Simulation summary

DFT-HSE06 gives near-interfacial V_O in a stack of nitrided SiO2 on the polar basal planes of 4H-SiC (2.1 Å into the amorphous SiO2 from interface 1, the Si face, (0001), of 4H-SiC against nitrided SiO2, total charge +1, reaction: Si-H-Si → Si-Si + H on a nearby anion) (remark: one path at one site in one model; not checked against measurements) an Ea (forward) of 2.63 eV, a barrier height for the reverse reaction of 1.26 eV and a reaction energy of 1.37 eV.